At the DFT (r2SCAN) level, NdRuGe (space group P4/nmm) shows a crystal density of 8.31 g/cc, a formation energy ΔE$_{cp}$ relative to the most competing phases of -33 meV/atom and an electronic density of states at the Fermi level N(E$_F$) of 0.79 per eV per atom.